[HISS] oxygen vacancy (V_O) in the vicinity of the β-Ga2O3(-201)/amorphous Al2O3 interface, 1.1 Å into the amorphous Al2O3 from interface 1, total charge +2, reaction: H in the O vacancy + H on a nearby anion → the vacancy + H2 (remark: one path at one site in one model; the reactants have a lower arrangement; the products have a lower arrangement; not checked against measurements): energy of reaction (final minus initial state) = 0.25 eV
[HISS] near-interface Ga dangling bond backed by three N, SiO2 on GaN(1-100), 0.7 Å into the GaN from interface 1, total charge 0, reaction: Ga• + H2 → Ga-H + H (remark: one path at one site in one model; the end was held apart, and is no minimum; not checked against measurements): energy of reaction (final minus initial state) = 0.93 eV
[r2SCAN+rVV10] As dangling bond (back-bonded to two Ga and one Al) near the Al2O3/As-terminated GaAs(001) interface, 1.0 Å into the GaAs from interface 2, the lower As-terminated (001) face of GaAs against Al2O3, total charge 0, reaction: among the atoms of As• + HF, a step that breaks As-H and Al-F and forms As-H and Al-F (remark: one path at one site in one model; an end point may not be fully relaxed; not checked against measurements): energy of reaction (final minus initial state) = 1.13 eV
[LC-ωPBE] a Si dangling bond (backed by three O) near the interface of SiO2 on Si(001) (model 2), 2.6 Å into the amorphous SiO2 from interface 1, total charge 0, reaction: Si• + H2 → Si-H + H (remark: one path at one site in one model; the reactants have a lower arrangement; the products have a lower arrangement; the same calculation in HSE06 missed its lab check): energy of reaction (final minus initial state) = 0.11 eV
[r2SCAN meta-GGA] a Si dangling bond (backed by two C and one N) near the interface of nitrided SiO2 on 4H-SiC(11-20), 0.6 Å into the 4H-SiC from interface 2, total charge 0, reaction: Si• + H2 → Si-H + H (remark: one path at one site in one model; the end was held apart, and is no minimum; the same calculation in HSE06 missed its lab check): energy of reaction (final minus initial state) = 0.47 eV
[r2SCAN meta-GGA] V_O defect in the interface region of a-Al2O3 on a-InGaZnO4, 2.5 Å into the amorphous InGaZnO4 from interface 2, total charge +1, reaction: H in the O vacancy → the vacancy + H on a nearby anion (remark: one path at one site in one model; an end point may not be fully relaxed; may include a change elsewhere in the stack; the end is hardly a minimum; the products have a lower arrangement; not checked against measurements): energy of reaction (final minus initial state) = 0.85 eV
[r2SCAN+rVV10] Si dangling bond back-bonded to three N atoms near the interface of Si3N4 on the polar faces of Al0.25Ga0.75N, 5.1 Å into the amorphous Si3N4 from interface 2, the N face, (000-1), of Al0.25Ga0.75N against Si3N4, total charge 0, reaction: Si• + HF → Si-F + H (remark: one path at one site in one model; the start was held apart, and is no minimum; the path dips below its start; not checked against measurements): energy of reaction (final minus initial state) = -0.42 eV
[HSE06 hybrid DFT] O vacancy near the interface in HfO2/SiO2/Si(001), 0.3 Å into the Si from interface 1, the upper (001) face of Si against SiO2, total charge 0, reaction: Si-Si + HF → Si-F + H-Si (remark: one path at one site in one model; not checked against measurements): energy of reaction (final minus initial state) = -0.40 eV
[r2SCAN+rVV10] regular Si–O bond near the a-SiO2/a-InGaZnO4 interface (model 2), 0.8 Å into the amorphous SiO2 from interface 2, total charge 0, reaction: Si-O + H2O → Si-OH + H-O (remark: one path at one site in one model; an end point may not be fully relaxed; the path dips below its end; not checked against measurements): energy of reaction (final minus initial state) = 0.93 eV
[r2SCAN meta-GGA] V_O defect in the interface region of a-ZrO2 on a-SiO2, 1.2 Å into the amorphous ZrO2 from interface 1, total charge +1, reaction: H in the O vacancy → the vacancy + H on a nearby anion (remark: one path at one site in one model; an end point may not be fully relaxed; may include a change elsewhere in the stack; the path dips below its start; the products have a lower arrangement; not checked against measurements): energy of reaction (final minus initial state) = 2.45 eV
[HISS] V_O defect in the interface region of a-HfO2 on a-InGa3Zn2O8, 0.7 Å into the amorphous InGa3Zn2O8 from interface 1, total charge +2, reaction: H in the O vacancy + H on a nearby anion → the vacancy + H2 (remark: one path at one site in one model; the H2 is bound to the site; the end is hardly a minimum; the reactants have a lower arrangement; not checked against measurements): energy of reaction (final minus initial state) = 1.24 eV
[LC-ωPBE] undercoordinated Si atom with a dangling bond and bonds to one Ge and two Si near the interface of nitrogen-incorporated SiO2 on Si0.75Ge0.25(110) constrained in plane to the Si lattice, 0.6 Å into the Si0.75Ge0.25 from interface 1, total charge 0, reaction: Si• + H2 → Si-H + H (remark: one path at one site in one model; the released atom ends up bonded, not free; an end point may not be fully relaxed; the path dips below its end; the same calculation in HSE06 missed its lab check): energy of reaction (final minus initial state) = 0.41 eV
[r2SCAN meta-GGA] O-vacancy defect near the interface between Al2O3 and Si(001), 0.2 Å into the amorphous Al2O3 from interface 1, the upper (001) face of Si against Al2O3, total charge 0, reaction: among the atoms of the O vacancy + H2, a step that breaks Si-Si, Al-O, O-Al, O-Al and H-H and forms Si-H, Si-H, Si-H and Al-H (remark: one path at one site in one model; not checked against measurements): energy of reaction (final minus initial state) = 0.54 eV
[RPBE] As dangling bond (backed by one Al, one Ga and one In) near the interface of Al2O3 on As-terminated In0.5Ga0.5As(001), 1.0 Å into the In0.5Ga0.5As from interface 2, the lower As-terminated (001) face of In0.5Ga0.5As against Al2O3, total charge 0, reaction: As-H + HF → As-F + H2 (remark: one path at one site in one model; an end point may not be fully relaxed; the path dips below its start; not checked against measurements): energy of reaction (final minus initial state) = 0.71 eV
[HSE06 hybrid DFT] V_O defect in the interface region of a-HfO2 on a-SiO2, 0.6 Å into the amorphous HfO2 from interface 2, total charge +1, reaction: H in the O vacancy → the vacancy + H on a nearby anion (remark: one path at one site in one model; an end point may not be fully relaxed; the path dips below its start; the products have a lower arrangement; not checked against measurements): energy of reaction (final minus initial state) = 1.88 eV
[r2SCAN meta-GGA] V_O defect in the interface region of a-Al2O3 on a-In3GaZn2O8, 2.2 Å into the amorphous Al2O3 from interface 1, total charge +1, reaction: H in the O vacancy → the vacancy + H on a nearby anion (remark: one path at one site in one model; an end point may not be fully relaxed; the path dips below its start; the reactants have a lower arrangement; the products have a lower arrangement; not checked against measurements): energy of reaction (final minus initial state) = 0.27 eV